First-principles data

HISS gives a Ga dangling bond (backed by three N) with added F near the interface of Si3N4 on the polar faces of Al0.25Ga0.75N (0.6 Å into the Al0.25Ga0.75N from interface 1, the metal face, (0001), of Al0.25Ga0.75N against Si3N4) (remark: one site in one model; a metastable level in HSE06; the glass itself may hold the carrier; a lower structure may be missing; the passivant also bonds to other atoms; involves a charge at which the stack's own anions bond to each other; the carrier is trapped on other atoms nearby; the same calculation in HSE06 missed its lab check) a transition level above valence band of Al0.25Ga0.75N (+2/+1) of 0.91 eV.
HSE gives O_i near the SiO₂/Al₀.₂₅Ga₀.₇₅N interfaces (polar faces of Al₀.₂₅Ga₀.₇₅N) (0.5 Å into the amorphous SiO2 from interface 2, the N face, (000-1), of Al0.25Ga0.75N against SiO2, bonded to 1 Ga + 1 Si at charge +2, bonded to 1 Ga + 1 Si at charge -2) (remark: one site in one model; a metastable level; includes a wider rearrangement of the stack; an unsure charge correction; its depth differs with its charge; this method missed its lab check) a transition level above valence band of Al0.25Ga0.75N (-1/-2) of 1.02 eV, a transition level below conduction band of Al0.25Ga0.75N (-1/-2) of 2.69 eV, a transition level above valence band of amorphous SiO2 (-1/-2) of 1.88 eV and a transition level below conduction band of amorphous SiO2 (-1/-2) of 5.60 eV.
TASK predicts that the N_O defect near the Al₂O₃-on-Al₀.₂₅Ga₀.₇₅N(0001) interface (Al₂O₃/Al₀.₂₅Ga₀.₇₅N interface #2 (N-polar, (0001̄)), 2.9 Å on the amorphous Al₂O₃ side, bonded to 3 Al) (remark: one site in one model; the same calculation in HSE06 missed its lab check) has a transition level above valence band of Al0.25Ga0.75N (0/-1) of 1.33 eV.